At the ωB97M-V//ωB97X-D3(BJ) level, gaseous PtCl(CO)2 (name: dicarbonylchloroplatinum) (remark: not checked against measurements) shows a vertical ionization energy of 8.74 eV, an adiabatic ionization energy of 8.43 eV, a vertical electron affinity of 2.23 eV, an adiabatic electron affinity of 2.99 eV and an anion vertical detachment energy of 3.87 eV. At the rev-vdW-DF2//r2SCAN+rVV10 level, SiMe3(OEt) adsorbed on bare monoclinic WO3(001) (undissociated, 0.92 molecules/nm²) (remark: not checked against measurements; at best metastable, as a reacted form is lower in r2SCAN+rVV10) shows an adsorption energy (negative if bound) of -0.63 eV. According to ωB97M-V/C-PCM//B3LYP-D4 with no outer waters and a literature proton hydration energy, the reaction of [Hf(SO4)(OH)2(H2O)3] with HSO4⁻ and H⁺ in water to give [Hf(SO4)2(H2O)4] and H2O (ligand, in any protonation state: sulfate) (remark: not checked against measurements, and ωB97M-V/SMD's mean absolute error on binding constants is 8.1 log units) has a log10 of the equilibrium constant at 25 °C of 5.1. According to rev-vdW-DF2, the reaction Al(CH3CH(CH2)CH3)2(EtCp)* → Al(CH3CH(CH2)CH3)2* + (EtCp)* on Al/Co-terminated CoAl(110) (remark: this method puts whole depositions too far uphill; the program warned about an electronic state) has a reaction energy (each species adsorbed separately) of -0.21 eV. At the optB86b-vdW on r2SCAN geometries level, an interstitial manganese atom in Ti (P63/mmc) (remark: not checked against measurements) shows a solution energy (against bulk Mn) of 1.19 eV. At the r2SCAN level, H at the bcc Mo Σ5(001) twist boundary (interstitial occupancy, solute areal density of 1.01×10¹⁴ cm⁻²) shows a shortest H-Mo distance of 2.06 Å, a Bader charge of the H solute of -0.46 e and an expansion normal to the boundary, relative to the clean one of 0.02 Å. According to RPA@PBEsol//r2SCAN+rVV10, the reaction O(surface) + 2 HCl(g) → 2 Cl(surface) + H2O(g) on originally adsorbate-free amorphous Al2O3 following oxygen-to-chlorine exchange (5.4 O removed per nm², 2 Cl added per O removed) (1.11 nm² slab cell) (remark: not checked against measurements; a rebuilt layer, which a real surface needn't reach; one patch of a glass that a learned potential made) has a mean reaction energy (from zero up to this coverage) of -0.61 eV. At the ωB97X-D3(BJ) level, gaseous AuCl(PH3)⁺ (doublet, cation of: chloro(phosphine)gold) shows a Au-Cl distance of 2.270 Å, a Au-P distance of 2.296 Å and a Cl-Au-P angle of 179 degrees.